DFT results

[HISS] Cs2SnBr4I2 (space group I4/mmm) (remark: doubtful): hole eff. mass (directional harmonic avg.) = 1.087 m₀
[mBEEF] PdGeS2Te (space group C2/m) (remark: doubtful): hole eff. mass (directional harmonic avg.) = 0.798 m₀
[EV93] Y3Sc2InN6 (space group Pmm2): hole eff. mass (directional harmonic avg.) = 0.434 m₀
[DFT-HSE06] Ga2BN2As (space group Imm2): hole eff. mass (directional harmonic avg.) = 0.349 m₀, shear modulus (VRH average) = 108.9 GPa, polycrystalline Young's modulus (Hill) = 268.9 GPa, polycrystalline Poisson's ratio ν (Hill average) = 0.235, longitudinal acoustic velocity (polycrystalline average) = 7.373 km/s, shear sound speed (polycrystalline) = 4.338 km/s
[DFT-r2SCAN] monoclinic TiHfS4 (space group No. 4): hole eff. mass (directional harmonic avg.) = 0.426 m₀
[vdW-DF2] rhombohedral Bi2CaS4 (space group No. 166): hole eff. mass (directional harmonic avg.) = 0.945 m₀
[TASK] monoclinic HfTeSe4 (space group No. 12), two-dimensional structure, 3 layers: hole eff. mass (directional harmonic avg.) = 0.232 m₀
[EV93] K2TaNbO6 (space group Imm2) (remark: doubtful): hole eff. mass (directional harmonic avg.) = 1.724 m₀
[DFT-PBEsol] tetragonal Hf2Ba3O7 (space group No. 139) (remark: doubtful): hole eff. mass (directional harmonic avg.) = 1.409 m₀
[DFT-PBEsol] K2PbSSe (space group P21/m): hole eff. mass (directional harmonic avg.) = 0.779 m₀, shear modulus (VRH average) = 6.78 GPa, polycrystalline Young's modulus (Hill) = 17.69 GPa, polycrystalline Poisson's ratio ν (Hill average) = 0.305, longitudinal acoustic velocity (polycrystalline average) = 2.549 km/s
[rev-vdW-DF2] HgHI (space group P1) (remark: doubtful): hole eff. mass (directional harmonic avg.) = 3.228 m₀
[r2SCAN+D3(BJ)] rhombohedral MgS2C2O6F6 (space group No. 148), two-dimensional structure, 2 layers (remark: doubtful): hole eff. mass (directional harmonic avg.) = 6.007 m₀
[TPSS] cubic OsGe (space group No. 198): hole eff. mass (directional harmonic avg.) = 1.272 m₀, median optical excitation energy = 2.214 eV
[r2SCAN+SOC] monoclinic W2S3Te (space group No. 12), two-dimensional structure, 3 layers: hole eff. mass (directional harmonic avg.) = 0.714 m₀
[DFT-r2SCAN] tetragonal Hg2Cd3S4Se (space group No. 119): hole eff. mass (directional harmonic avg.) = 0.214 m₀
[DFT (LDA)] rhombohedral WLiNa2O3F3 (space group No. 146) (remark: doubtful): hole eff. mass (directional harmonic avg.) = 5.127 m₀
[r2SCAN+D3(BJ)] monoclinic CdPSe2S (space group No. 12), two-dimensional structure, 2 layers: hole eff. mass (directional harmonic avg.) = 0.559 m₀
[PBEsol+D3(BJ)] orthorhombic La4H3FCl8 (space group No. 44) (remark: doubtful): hole eff. mass (directional harmonic avg.) = 4.059 m₀
[HLE16] monoclinic Mo3WSe4Te4 (space group No. 8): hole eff. mass (directional harmonic avg.) = 1.399 m₀
[DFT-HSE06] monoclinic Pt2SSe2Te (space group No. 4) (remark: doubtful): hole eff. mass (directional harmonic avg.) = 0.704 m₀
[r2SCAN+D3(BJ)-ATM] monoclinic GaIn2P2As (space group No. 8): hole eff. mass (directional harmonic avg.) = 0.155 m₀
[optB88-vdW] monoclinic Al3B5N5P3 (space group No. 8), two-dimensional structure, 1 layer: hole eff. mass (directional harmonic avg.) = 0.337 m₀
[MS0] CsCrTe2 (space group R-3m): hole eff. mass (directional harmonic avg.) = 0.383 m₀, largest atomic spin magnetic moment = 3.181 Bohr magnetons
[rVV10] monoclinic Mo5S3Se7 (space group No. 8), two-dimensional structure, 2 layers: hole eff. mass (directional harmonic avg.) = 1.214 m₀
[r2SCAN+rVV10] monoclinic Bi2Sb2STe5 (space group No. 10) (remark: doubtful: the gap is so narrow that the bands may be inverted): hole eff. mass (directional harmonic avg.) = 0.106 m₀
[r2SCAN+SOC] monoclinic HgCsBrI2 (space group No. 11) (remark: doubtful): hole eff. mass (directional harmonic avg.) = 1.340 m₀
[rVV10] ZrS2 (space group R-3m), sheet, 1 layer: hole eff. mass (directional harmonic avg.) = 0.271 m₀
[mBEEF] orthorhombic AgNa2Cl3 (space group No. 71) (remark: doubtful): hole eff. mass (directional harmonic avg.) = 1.567 m₀
[HLE17] Cs4Cl3Br (space group I4/mmm) (remark: doubtful): hole eff. mass (directional harmonic avg.) = 2.473 m₀
[PBEsol+D3(BJ)] cubic GaNa2KH6 (space group No. 225): hole eff. mass (directional harmonic avg.) = 4.070 m₀
[DFT-r2SCAN] cubic ReRb2I6 (space group No. 225) (remark: not the ground state; doubtful): hole eff. mass (directional harmonic avg.) = 0.864 m₀
[DFT-PBEsol] PtBrCl2 (space group C2/c) (remark: doubtful): hole eff. mass (directional harmonic avg.) = 0.922 m₀